Computed values

- Ag2PbO2 (C2/c): revPBE ΔH_f -0.49 eV per atom
- BaSrTa2O6 (P4/mmm): RPBE (remark: doubtful: it includes the strain energy of another functional's geometry) ΔH_f -2.82 eV per atom
- K2CaNiF6 (P4/mmm, #123): r2SCAN magnetization M 0.00 μB per atom
- InAlNSb (Cm, #8), (010) plane strained biaxially by -2%: PBEsol (remark: doubtful) density of states N(E) averaged over approximately E_F ± 0.2 eV 0.231 states/eV per atom, strain energy per atom 4.362 meV per atom
- TaWAl10 (P312, #149), -1.2% [11-20] uniaxial strain: r2SCAN atomic volume 15.4 A^3/atom
- Fe2CoNi (P2/m), +2% uniaxial strain along [010], other dimensions held: LDA magnetization M 1.94 μB per atom
- La2ScTi (Pmm2): SCAN computed energy gap 0.00 eV
- Ta3Ag (Pm-3m): r2SCAN minimum optical phonon frequency ω_min at the Γ point (imaginary modes negative) 117.8 cm⁻¹
- GdNi5Ge (P63/mmc, #194): PBE+U magnetization M 0.96 μB per atom
- InGa3Se2S2 (P3m1, #156), -2.25% (0001) biaxial strain, out-of-plane dimension fixed: PBE0 computed energy gap 2.71 eV
- BaTiO3 (Pm-3m, #221), same cell size and shape as SrTiO3: PBEsol (remark: doubtful) static dielectric constant ε_0 276.3; vs measured: unstrained BaTiO3 (cubic, Pm-3m): static permittivity 1610 (448 K, at 1 MHz)
- B2AsSb (P3m1), -1.6% biaxial strain in the (0001) plane: PBEsol atomic volume 15.3 A^3/atom